Simulation summary

Hf₂Se [P6₃/mmc, No. 194] / r²SCAN+SOC / calculated band gap: 0.0 eV
Hf₃Cr₂In₃ [Immm, No. 71] / HSE03 (remark: not the ground state) / calculated band gap: 0.0 eV